{"compound": "monoclinic HfO2", "space_group": "P21/c", "system": "Mg migration by the interstitial mechanism, path: the lowest for long-range travel within one plane, charge +2", "method": "DFT (PBEsol)", "remark": "a rival form or path lies close; not checked against measurements", "ΔVm (> 0 if the migration barrier rises under compression) [Å3]": 12.1, "strain derivative of the migration barrier for biaxial strain in the (001) plane (tensile positive) [meV/%]": -118, "strain coefficient of the migration energy under uniaxial tension along [100] [meV/%]": -68}
{"compound": "(001)-oriented SrVO3/P4mm-BaTiO3/SrVO3 heterostructure with VO2-terminated electrodes under short-circuit boundary conditions", "system": "17 cation planes thick, ending in BaO, cubic perovskite SrVO3 strained to fit the film, abrupt single-domain model, planes counted from the interface that the polarization points away from", "method": "r2SCAN+rVV10", "remark": "not checked against measurements", "Fermi-level density of states of cation layer 1 [per eV per cation]": 0.011, "Fermi-level density of states of cation layer 2 [per eV per cation]": 0.057, "Fermi-level density of states of cation layer 3 [per eV per cation]": 0.00067, "Fermi-level density of states of cation layer 4 [per eV per cation]": 0.0043, "Fermi-level density of states of cation layer 5 [per eV per cation]": 5e-05, "Fermi-level density of states of cation layer 6 [per eV per cation]": 0.00033}
{"compound": "surface reaction NHN_ads → NH_ads + N_ads on single-crystal Mo(110)", "method": "optB88-vdW//rev-vdW-DF2", "remark": "not checked against measurements", "reaction energy for separately adsorbed reactants and products [eV]": -2.20}
{"compound": "amorphous SiO2 with 4.1 OH per nm²", "system": "reaction [C4H9O3P]H* + Ru(EtCp)(dmpd) → [C4H9O3P]Ru(EtCp)* + Hdmpd (Ru(EtCp)(dmpd) = (2,4-dimethylpentadienyl)(ethylcyclopentadienyl)ruthenium) at a full inhibitor layer of butylphosphonic acid (bound by BuPO3H2 + OH* → PC4H10O3* + H2O; 3.4 per nm²), 1.45 nm² cell", "method": "optB88-vdW//r2SCAN+rVV10", "remark": "not checked against measurements; one patch of a glass that a learned potential made; the separated products may be too high; the slab has a lower form", "overall reaction energy, separated reactants to separated products [eV]": 0.88}
{"compound": "wurtzite BeO", "system": "Si(Be), q = +2, defect density 1×10²⁰ cm⁻³, without phonon-carrier scattering, orientational average", "method": "r2SCAN + T-matrix and Boltzmann transport", "remark": "this method missed its lab check on dopants that give free carriers; the defect's scattering is probably a little low", "lattice thermal conductivity at 300 K with a boundary scattering length of 20 nm [W/(m K)]": 43.0, "lattice thermal conductivity at 300 K with a boundary scattering length of 100 nm [W/(m K)]": 92.1, "lattice thermal conductivity at 300 K with a boundary scattering length of 1000 nm [W/(m K)]": 151}
{"compound": "amorphous InGaZnO4 of low density (5.53 g/cm³)", "system": "O atom (bonded to 2 In, 1 Ga and 1 Zn; 3.53 Å from the defect) at an O vacancy (charge +2; the missing O was bonded to 2 In and 2 Zn; nearest metals In at 2.0 Å, Zn at 2.5 Å, In at 2.6 Å, Zn at 3.1 Å and Zn at 3.3 Å)", "method": "LAK on r2SCAN geometries", "remark": "such values missed their lab check; a learned potential made the glass; includes a lasting rearrangement of the glass", "C_Q(¹⁷O) [MHz]": -1.51}
{"compound": "the aqueous conversion of [GeF4(OH)(H2O)]⁻ (octahedral, singlet) to [GeF4(OH)]⁻ (trigonal bipyramidal, singlet)", "system": "balanced by liquid water", "method": "ωB97M-V/SMD//B3LYP-D4 with 12 explicit outer waters and a learned potential's vibrations", "remark": "not checked against measurements; unsure by about 10 kJ/mol", "ΔG° at 25 °C [kJ mol⁻¹]": 21.0}
{"compound": "reaction RuO4* → RuO3* + O* on Al-terminated RuAl(100) precovered with 2.8 CH3CH(CH2)CH3 per nm²", "system": "periodic surface cell of 1.07 square nanometres", "method": "harmonic transition-state theory on r2SCAN+rVV10//rev-vdW-DF2", "remark": "the same calculation in rev-vdW-DF2 missed its lab check on clean surfaces' barriers; the barrier may be too high, as the path starts above the reactants' lowest state; no saddle, and the path may rise further; may be too fast, as any rise to the separated fragments isn't counted", "log10 of the reactive sticking probability at 300 °C, assuming no blocking by the layer": 0.0}
{"compound": "substitutional S on the Si site at the CoSi2(111)/3C-SiC(111) coincidence interface (both sides Si-terminated)", "system": "one impurity atom per 1.10 nm², near-coincidence match of 9:13 surface cells, in-plane rotation 13.9°, misfit accommodated by straining SiC 1.5% and 1.5%", "method": "r2SCAN meta-GGA", "remark": "not checked against measurements; an idealized interface, with no sites tried inside the SiC", "energy change on moving the solute from a substitutional site in bulk CoSi2 to the most stable segregation site [eV]": -1.26}
{"compound": "Σ17(334)[1-10] STGB in rocksalt MgO", "method": "r2SCAN meta-GGA", "distance from the center of the largest interstitial hole to the nearest nucleus [Å]": 2.04}
{"compound": "As1 Nb1", "space_group": "I41md, no. 109", "system": "unsupported (112) film with a thickness of 1.13 nm, made, 10 atomic layers thick, inequivalent surfaces, Nb termination on top", "method": "r2SCAN meta-GGA", "remark": "magnetic here, unlike the bulk, perhaps spuriously", "relaxed interlayer spacing d_1,2 (layers numbered from the top, negative as they have exchanged places) [Å]": -0.073, "relaxed interlayer spacing d_2,3 (layers numbered from the top) [Å]": 2.056, "relaxed interlayer spacing d_3,4 (layers numbered from the top) [Å]": 0.501}
{"compound": "Ti segregated at the Σ7 (321)[-111] symmetric tilt grain boundary in fcc Ir", "system": "one segregated atom for every 0.83 nm² of boundary", "method": "r2SCAN meta-GGA", "remark": "only its sign was checked against measurements", "Rice-Wang ΔW_sep per solute, most favorable free-surface site on either side of the fracture (< 0 embrittling) [eV]": -0.34, "ΔW_sep per unit area with the solute on its preferred fracture surface, at the most stable site [J m⁻²]": -0.07}